Simulation summary

According to one-shot HSE06 on r2SCAN+rVV10 orbitals and geometries, an unsupported (101) nanosheet comprising 8 cationic layers of t-Hf0.5Zr0.5O2 (P42/nmc) (indexed with a = 3.6 Å, b = 3.6 Å, c = 5.2 Å, alternating Hf/Zr layers, coverage of 4 H2O per 45 Å² surface cell on each side) (remark: not checked against measurements; sensitive to the arrangement of H) has a change in ionisation energy from the bare film (from the bulk band edge, mean of both faces) of -1.82 eV.
According to one-shot HSE06 on r2SCAN+rVV10 orbitals and geometries, a free-standing (110) film of 8 cation layers cut from polar orthorhombic (Pca21) ZrO2 (polar axis c, with 1 NH3 taken up on each face per 37 Å² cell) (remark: not checked against measurements; sensitive to the arrangement of H) has a change in ionisation energy from the bare film (from the bulk band edge, mean of both faces) of 0.01 eV.
At the one-shot HSE06 on r2SCAN+rVV10 orbitals and geometries level, a freestanding anatase (I41/amd) TiO2 (001) slab with 6 cation layers (2×2 lateral supercell (A = 57 Å²), top and bottom surfaces each carrying 8 H2O) (remark: not checked against measurements; some molecules are loosely bound and turn easily; sensitive to the arrangement of H) shows a change in ionisation energy from the bare film (from the bulk band edge, mean of both faces) of -0.80 eV.
According to one-shot HSE06 on r2SCAN+rVV10 orbitals and geometries, a free-standing HfO2 slab (parent phase: monoclinic P21/c, orientation: (111), cation layers: 5) (NH-for-O exchange at a coverage of 4 per 49 Å² on each surface) (remark: not checked against measurements; sensitive to the arrangement of H) has a change in ionisation energy from the bare film (from the bulk band edge, mean of both faces) of -1.71 eV.
According to one-shot HSE06 on r2SCAN+rVV10 orbitals and geometries, an unsupported 8-cation-layer slab model of the (0001) surface of α-Al2O3 (corundum, R-3c) (indexing cell 4.8 Å × 4.8 Å × 13.0 Å, H2O uptake of 2 per 20 Å² per side) (remark: not checked against measurements; some molecules are loosely bound and turn easily; sensitive to the arrangement of H) has a change in ionisation energy from the bare film (from the bulk band edge, mean of both faces) of 0.60 eV.